First-principles data

crystal, theory, DOS at the Fermi level [states/eV per atom], average Fermi velocity [10⁵ m/s]
CsCl-type MgSc, RPBE, 1.291, 3.179